Formula; Space group; Case; Theory; Remark; Isotropic hyperfine coupling A_iso of the ⁷³Ge nucleus [MHz]; Anisotropic ⁷³Ge hyperfine coupling constant b (A∥ = a + 2b) [MHz]
diamond-cubic Ge; Fd-3m; substitutional platinum, at the measured lattice, charge +1, spin 1/2, about C3v symmetry, nucleus: Ge with 4 Ge at 2.45 Å, 7.97 Å from the atom with the most spin, mean of 3 alike; HSE06 hybrid DFT; "sensitive to the k-mesh; rough, as it's sensitive to the k-mesh; the isotropic part lacks core polarization"; -7.51; -0.56